LDA gives Cs2SnBrCl3I2 (Aem2) (remark: doubtful: it includes the strain energy of another functional's geometry) a formation energy of -1.60 eV/atom.
GGA-PBEsol predicts that triclinic Zr₂CrWTa₄C₈ (P1̄) (+3% (001) biaxial strain, out-of-plane dimension fixed) has a density of states within about 0.4 eV of the Fermi level of 0.367 states/eV per atom, a spin polarisation near the Fermi level of 3.87 %, a largest spin moment on one atom of 2.017 μB, an energy relative to the unstrained cell of 42.67 meV/atom and a mean in-plane stress, positive in tension of 19.20 GPa.
PET-MAD-S 1.6 (machine-learned potential) predicts that Pt2SbN3 (P21) (remark: doubtful: it relaxed to a cell whose proportions differ from the given one's by over 8%) has a shear modulus (Hill average) of 36.41 GPa, a Young's modulus (Hill average) of 96.63 GPa, a Poisson's ratio (Hill average) of 0.327, a longitudinal speed of sound in a polycrystal of 3.740 km/s, a transverse speed of sound in a polycrystal of 1.896 km/s and an elastic Debye temperature of 255.8 K.
PBEsol+D3(BJ) predicts that orthorhombic In₂Al₂PAs₃ (Cmm2) (+3% biaxial strain parallel to (001)) has an energy relative to the unstrained cell of 11.55 meV/atom and a mean in-plane stress, positive in tension of 2.551 GPa.
rVV10 gives monoclinic Hf₂NbSnS₈ (P2/m) a formation energy of -1.22 eV/atom.
HSE gives In2AlGaP2As2 (P1) a formation energy of -0.44 eV/atom.
r2SCAN+rVV10 predicts that trigonal AlB₂N₃ (P3̄m1) has a calculated smallest direct gap of 1.037 eV.
GGA-PBEsol predicts that tetragonal Sr₂Zn₃Ge₅ (P4̄m2) (remark: doubtful) has a density of states within about 0.2 eV of the Fermi level of 0.338 states/eV per atom.
SOGGA gives orthorhombic Co₄AgCu (Amm2) (remark: doubtful: it includes the strain energy of another functional's geometry) a formation energy of 0.28 eV/atom.
r²SCAN gives hexagonal Zr₆SiP₂ (P6̄2m) a density of states within about 0.2 eV of the Fermi level of 0.291 states/eV per atom.
HSE gives corundum-type In₂O₃ (strained +2.25% in shear between [0001] and [11̄00]) (remark: doubtful: two programs disagree under PBEsol) a hole mass (harmonic mean over directions) of 1.485 m_e.
TM gives monoclinic NbSn₂Se₆ (C2/m) (cell parameters taken from NbSn₂S₆) a density of states within about 0.2 eV of the Fermi level of 0.245 states/eV per atom.
MS-PBEl predicts that tetragonal V₅Ga₄ (I4/mmm) has a density of states within about 0.2 eV of the Fermi level of 0.473 states/eV per atom.
GGA-PBEsol predicts that BaSP2O8 (C2/m) has a formation energy of -1.98 eV/atom.
PBEsol+DMFT gives rhombohedral TiW₆Al (R3̄m) a largest lasting moment of a d shell in the paramagnet of 0.047 μB, a largest instantaneous moment of a d shell of 1.580 μB and a mass enhancement of the quasiparticles of 1.012.
HSE06+D3(BJ) gives AuAgBr5 (C2/m) (+0.8% biaxial strain in the (100) plane) (remark: doubtful: the k-mesh, or the interpolation on it, may be too coarse) a density of states within about 0.2 eV of the Fermi level of 0.072 states/eV per atom.